crystal; case; theory; remark; result
Mo((CH3)3CN)2(N(CH3)2)2 adsorbed on Mo(321) precovered with 1.8 (CH3)3CN per nm²; A = 1.67 nm²; optB88-vdW//rev-vdW-DF2; "the same calculation in rev-vdW-DF2 missed its lab check on clean surfaces; it may split as it lands"; adsorption energy E_ads (negative = bound) -3.93 eV
NH2 on the (101) surface of α-cristobalite SiO2 carrying 4.9 Si–H groups per nm²; non-dissociative adsorption, θ = 0.61 nm⁻²; rev-vdW-DF2//r2SCAN+rVV10; "not checked against measurements; at best metastable, as a reacted form is lower in r2SCAN+rVV10"; adsorption energy (negative if bound) -0.12 eV
N2* on Rh(111) at an EtCp precoverage of 1.9 nm⁻²; A = 1.57 nm²; r2SCAN+rVV10//rev-vdW-DF2; "the same calculation in rev-vdW-DF2 missed its lab check on clean surfaces; the slab's lower magnetic state isn't used"; adsorption energy E_ads (negative = bound) -0.76 eV
Al(iPr-amd)(C2H5)2 adsorbed on Al/Cu-terminated θ-CuAl2(101); iPr-amd: N,N'-diisopropylacetamidinate; rev-vdW-DF2; this method missed its lab check; "adsorption energy E_ads (negative = bound) -1.07 eV; formation energy relative to Al(s), CH4(g), NH3(g) and H2(g) 7.14 eV"
Ir(MeCp)(cod) adsorbed on Ir(111) precovered with 3.7 NH per nm²; 1.61 nm² cell, cod: 1,5-cyclooctadiene; optB88-vdW//rev-vdW-DF2; "the same calculation in rev-vdW-DF2 missed its lab check on clean surfaces; the layer has a lower arrangement that the search missed; the search may have missed a lower arrangement of the layer"; adsorption energy E_ads (negative = bound) -1.27 eV
ZnEt2 adsorbed on fluorinated rutile SnO2(110), with 4.7 terminal F and 4.7 bridging F per nm²; coverage 0.78 per nm², intact; r2SCAN+rVV10; "not checked against measurements; the gap nearly closes, so it's sensitive to the cell and method; depends on the slab's thickness; at best metastable, as a reacted form is lower in r2SCAN+rVV10"; adsorption energy (negative if bound) -1.72 eV
CH3CHCH2 adsorbed on Al-terminated NiAl(100); -; optB88-vdW//rev-vdW-DF2; the same calculation in rev-vdW-DF2 missed its lab check; "adsorption energy E_ads (negative = bound) -1.77 eV; E_form using CH4 gas and H2 gas as references 1.03 eV"
CH3 adsorbed on Si-terminated PtSi(011) (axes b < a < c) precovered with 17.7 Pt per nm²; A = 1.58 nm²; r2SCAN+rVV10//rev-vdW-DF2; the same calculation in rev-vdW-DF2 missed its lab check on clean surfaces; "adsorption energy E_ads (negative = bound) -2.08 eV; adsorption energy difference from the bare surface (positive if weaker) 1.00 eV"
Ru(EtCp)2 adsorbed on Ru(10-15) precovered with 5.9 CO per nm²; A = 1.69 nm²; RPBE//rev-vdW-DF2; "the same calculation in rev-vdW-DF2 missed its lab check on clean surfaces; an adsorbate's ring lies on the surface, and has nearly left its metal"; "adsorption energy E_ads (negative = bound) 0.80 eV; adsorption energy difference from the bare surface (positive if weaker) 0.50 eV"
SiCl4 adsorbed on Si-terminated Mo3Si(110) precovered with 5.9 I per nm²; 1.35 nm² cell; r2SCAN+rVV10//rev-vdW-DF2; the same calculation in rev-vdW-DF2 missed its lab check on clean surfaces; "adsorption energy E_ads (negative = bound) -0.34 eV; adsorption energy difference from the bare surface (positive if weaker) 0.13 eV"
MoCl4 adsorbed on the Mo-precovered (19.4 nm⁻²), Si-terminated (112) surface of tetragonal MoSi2; A = 1.24 nm²; RPBE//rev-vdW-DF2; "the same calculation in rev-vdW-DF2 missed its lab check on clean surfaces; an adsorbed state may be short-lived; it may split as it lands"; adsorption energy E_ads (negative = bound) -5.74 eV
adsorbed Al(CH3)2Cl on RhAl(110) (mixed Al/Rh termination, CH3 precoverage 7.9 nm⁻²); A = 1.01 nm²; rev-vdW-DF2; this method missed its lab check on clean surfaces; adsorption energy E_ads (negative = bound) -0.59 eV
PH3 adsorbed on β-Si3N4(0001) with 6.0 Cl and 6.0 NH per nm²; coverage 0.67 per nm², intact; r2SCAN+rVV10; not checked against measurements; adsorption energy (negative if bound) -0.15 eV
SiMe2Cl2 adsorbed on bare monoclinic ZrO2(-111); non-dissociative adsorption, θ = 0.75 nm⁻²; ωB97M-V//r2SCAN+rVV10; "not checked against measurements; at best metastable, as a reacted form is lower in r2SCAN+rVV10"; adsorption energy (negative if bound) -0.95 eV
SrO-terminated tetragonal SrTiO3(001), hydroxylated with 3.3 two-Sr-bridging OH and 3.3 lattice OH per nm², with O2 adsorbed; non-dissociative adsorption, θ = 0.83 nm⁻²; ωB97M-V//r2SCAN+rVV10; "not checked against measurements; the real surface's reconstruction is left out; the surface is metastable, as it has a lower form"; adsorption energy (negative if bound) -0.19 eV
CO/AlN(10-10)-(OH,H) with one OH on every top Al and one H on every top N; non-dissociative adsorption, θ = 1.08 nm⁻²; r2SCAN+rVV10; "not checked against measurements; the surface is metastable, as it has a lower form"; adsorption energy (negative if bound) -0.20 eV
Al(CH3)2Cl on the Al-terminated RuAl(100) surface bearing 2.5 acetylacetonate ligands per nm²; 1.61 nm² cell, acac: acetylacetonate; r2SCAN+rVV10//rev-vdW-DF2; the same calculation in rev-vdW-DF2 missed its lab check on clean surfaces; adsorption energy E_ads (negative = bound) -2.10 eV
W(CO)6 adsorbed on bare hexagonal La2O3(0001); coverage 0.83 per nm², intact; rev-vdW-DF2//r2SCAN+rVV10; not checked against measurements; adsorption energy (negative if bound) -0.75 eV
SiMe3(NHSiMe3) adsorbed on GaN(0001), with NH2 on three in four of the top Ga atoms and NH3 on the rest; non-dissociative adsorption, θ = 0.95 nm⁻²; HSE06-D3//r2SCAN+rVV10; "not checked against measurements; the slab has an unscreened polarization field"; adsorption energy (negative if bound) -0.68 eV
Sc(acac)3 adsorbed on Al/Sc-terminated Al3Sc(111) precovered with 3.4 C2H5 per nm²; 2.03 nm² cell, acac: acetylacetonate; rev-vdW-DF2; "this method missed its lab check on clean surfaces; the layer rearranges into a higher form than its reference, and a lower one may exist"; "adsorption energy E_ads (negative = bound) -1.43 eV; adsorption energy difference from the bare surface (positive if weaker) 1.48 eV"
CF2 adsorbed on fluorinated wurtzite ZnO(0001), with 5.6 bridging F per nm²; coverage 0.92 per nm², intact; RPBE-D3//r2SCAN+rVV10; "not checked against measurements; the slab has an unscreened polarization field; a bond of the surface opens"; adsorption energy (negative if bound) -1.25 eV
Ni(acac)2 adsorbed on Ni/Si-terminated NiSi(111) precovered with 3.9 I per nm²; 1.54 nm² cell, acac: acetylacetonate; RPBE//rev-vdW-DF2; the same calculation in rev-vdW-DF2 missed its lab check on clean surfaces; adsorption energy E_ads (negative = bound) 1.66 eV
SiH3CH3* on TaSi2(10-12) (Si-terminated) with 15.7 F per nm² pre-adsorbed; A = 1.53 nm²; optB88-vdW//rev-vdW-DF2; "the same calculation in rev-vdW-DF2 missed its lab check on clean surfaces; the surface itself rearranges; the layer rearranges into a lower form than its reference; the layer has a lower arrangement that the search missed; the search may have missed a lower arrangement of the layer; may include a further rebuilding of the surface"; adsorption energy E_ads (negative = bound) -0.37 eV
HBr on the hydrogen-terminated diamond (111) surface (one H per top-layer C atom); non-dissociative adsorption, θ = 1.14 nm⁻²; rev-vdW-DF2//r2SCAN+rVV10; not checked against measurements; adsorption energy (negative if bound) -0.14 eV